| compound | symmetry | system | theory | remark | result |
|---|---|---|---|---|---|
| Ca2P2Se6 | P2_1/c | calculated at 300 K | DFT-r2SCAN | - | lattice thermal conductivity 0.92 W/(m K); isotopically pure lattice thermal conductivity 0.92 W/(m K); lattice thermal conductivity in 100 nm grains 0.74 W/(m K); lattice thermal diffusivity 0.61 mm²/s; isochoric heat capacity 1.50 MJ/(m³ K); heat capacity weighted anharmonic linewidth percent of frequency 3.1 |
| K2VBr2F4 | Fmmm | - | r²SCAN+U | - | rms displacement at 298 K (K, a) 0.149 Å; rms displacement at 298 K (K, b) 0.170 Å; rms displacement at 298 K (K, c) 0.172 Å; rms displacement at 298 K (V, a) 0.124 Å; rms displacement at 298 K (V, b) 0.150 Å; rms displacement at 298 K (V, c) 0.149 Å |
| LiBeP | P4/nmm | calculated at 300 K | DFT-r2SCAN | - | frequency below which heat is carried (50%) 146 cm-1; frequency below which heat is carried (90%) 260 cm-1 |
| YCuSeS | P3m1 | at 300 K | DFT-r2SCAN | - | lattice thermal conductivity within one 100 nm grain (a) 2.2 W/(m K); lattice thermal conductivity within one 100 nm grain (b) 2.2 W/(m K); lattice thermal conductivity within one 100 nm grain (c) 1.3 W/(m K) |
| K4Ru(NO2)6 | R-3 | p-type conduction | HSE06 + SOC | The holes are so heavy that they may hop rather than move in bands, which the calculation assumes | Seebeck coefficient at 600 K (doping 1e+18 per cm³) 760 μV/K; Seebeck coefficient at 600 K (doping 1e+19 per cm³) 562 μV/K; Seebeck coefficient at 600 K (doping 1e+20 per cm³) 363 μV/K; Seebeck coefficient at 600 K (doping 1e+21 per cm³) 159 μV/K |
| Cs2Mn3Se4 | Ibam | calculated at 300 K | r²SCAN+rVV10 | - | lattice thermal conductivity (a) 1.7 W/(m K); lattice thermal conductivity (b) 1.5 W/(m K); lattice thermal conductivity (c) 1.3 W/(m K) |
| ferruccite (NaBF4) | - | - | DFT-r2SCAN | - | rms displacement along one axis at 0 K (Na) 0.071 Å; rms displacement along one axis at 0 K (B) 0.060 Å; rms displacement along one axis at 0 K (F) 0.074 Å |
| Y2Se3 | C2/m | free carriers (electrons) | HSE06 + SOC | - | Seebeck coefficient at 600 K (doping 1e+18 per cm³) -579 μV/K; Seebeck coefficient at 600 K (doping 1e+19 per cm³) -382 μV/K; Seebeck coefficient at 600 K (doping 1e+20 per cm³) -196 μV/K; Seebeck coefficient at 600 K (doping 1e+21 per cm³) -54 μV/K |
| AgCd2InS4 | I-42m | - | r²SCAN+rVV10 | - | compliances at 0 K (S11 + S12) 24.5 1/TPa; compliances at 0 K (S13) -19.4 1/TPa; compliances at 0 K (S33) 44.7 1/TPa |
| Er3Al2 | P4_2/mnm | - | DFT-r2SCAN | - | highest phonon frequency 311 cm-1; mean phonon frequency 141 cm-1; Debye temperature of the mean phonon frequency 270 K; widest phonon gap 76 cm-1; zero point energy 26.2 meV/atom; isochoric specific heat at 298 K 0.214 J/(g K) |
| AgInTeS | Cc | - | r²SCAN+rVV10 and r²SCAN | signs depend on the cell's orientation | piezoelectric strain coefficient (d31) -2.5 pC/N; piezoelectric strain coefficient (d32) 2.7 pC/N; piezoelectric strain coefficient (d33) 0.8 pC/N; piezoelectric strain coefficient (d35) 3.2 pC/N |
| Sn3(PO4)F3 | R3 | - | DFT-r2SCAN | signs depend on the cell's orientation | Pockels coefficient (r51) -3.64 pm/V; Pockels coefficient (r11) 3.09 pm/V; Pockels coefficient (r33) -3.05 pm/V; Pockels coefficient (r41) -2.66 pm/V; Pockels coefficient (r13) 1.40 pm/V; Pockels coefficient (r22) -1.28 pm/V |